DFT results

Ba2BiAt (P6_3/mmc) | r²SCAN+rVV10 | volume: 47.9 Å³ per atom
LiSc2Ga (Fm-3m), element: Li | r2SCAN | mean binding energy of the Li: 0.49 eV per atom | mean voltage for removing all the Li: 0.49 V | swelling with the Li, against the emptied crystal: 9.1 % | energy above rivals with all the Li removed: 211 meV per atom | size of the swelling with its Li: 9.1 %
TlSbP2Se6 (P-31c) | r²SCAN+rVV10 | net magnetic moment: 0.00 μB per atom
Cu3TeS3Br (R3m) | HSE06 | computed band gap: 1.90 eV
RaZn2As2 (I4/mmm) | r2SCAN | net magnetic moment: 0.00 μB per atom
ZrNbSi (P4/nmm) | PBEsol | rise of pressure for each kelvin at fixed volume and 300 K by PBEsol: 2.86 MPa/K
K3Fe2O8 (R-3m) | r2SCAN | net magnetic moment: 0.23 μB per atom
RbSiBO4 (F-43m) | PBE | net magnetic moment: 0.00 μB per atom
CaLuAgTe3 (R3m) | DD-r²SCANH with spin-orbit coupling | computed band gap: 1.58 eV
Li2NiF6 (P4_2/mnm) | r2SCAN | net magnetic moment: 0.00 μB per atom
S3Cl4O4 (P1) | the learned potential PET-MAD, at its own relaxed structure and not DFT's | volume in a learned potential, at its own relaxed structure: 27.42 Å³ per atom | formation energy in a learned potential, at its own relaxed structures: -0.655 eV per atom | energy above rivals in a learned potential, at its own relaxed structures: 99 meV per atom
LaCO (C2/m) | r2SCAN | computed band gap: 3.39 eV
PbBiO2F (P2_1/m) | r2SCAN | formation energy: -1.66 eV per atom
Tl2Cd3Se4 (P-3m1) | r²SCAN+rVV10 | formation energy: -0.57 eV per atom
LiNi4O4F (I4/mmm) | r²SCAN+U | computed band gap: 3.37 eV
PbFCl-type YOCl | r²SCAN+D4 | density: 4.64 g/cm³ | energy above competing phases: 5 meV/atom